DFT results

r²SCAN+rVV10 run on free-standing (101) slab of polar orthorhombic (Pca21) HfO2 with 6 cation layers, c as polar axis, positive polar surface functionalized with OH⁻ and negative one with H⁺, areal density 1 per 36 Å² each (remark: not checked against measurements) finished: (d_1,2 − d_bulk)/d_bulk for cation planes numbered from the +P face = -9.9 %, (d_2,3 − d_bulk)/d_bulk for cation planes numbered from the +P face = 2.0 %, (d_3,4 − d_bulk)/d_bulk for cation planes numbered from the +P face = -1.0 %, (d_4,5 − d_bulk)/d_bulk for cation planes numbered from the +P face = 5.3 %, (d_5,6 − d_bulk)/d_bulk for cation planes numbered from the +P face = -11.3 %
r²SCAN+rVV10 run on isolated slab with 4 metal-atom layers built from bulk P42/nmc Hf0.5Zr0.5O2 in the (100) orientation, indices in the a, b, c = 3.6, 3.6, 5.2 Å setting, Hf/Zr alternating plane by plane, adsorbate-free (remark: this method missed its lab check; the film left that phase as it relaxed, and what it became depends on the search) finished: interlayer relaxation between cation layers 1 and 2 relative to the bulk (numbered from the surface, averaged over both faces) = -37.8 %, interlayer relaxation between cation layers 2 and 3 relative to the bulk (numbered from the surface, averaged over both faces) = 46.0 %
r²SCAN+rVV10 run on a free-standing (001) film of 5 cation layers cut from antipolar orthorhombic (Pbca) ZrO2, indexed on a 10.1 × 5.3 × 5.1 Å cell, bare (remark: this method missed its lab check) finished: interlayer relaxation between cation layers 1 and 2 relative to the bulk (numbered from the surface, averaged over both faces) = -1.6 %, interlayer relaxation between cation layers 2 and 3 relative to the bulk (numbered from the surface, averaged over both faces) = 0.0 %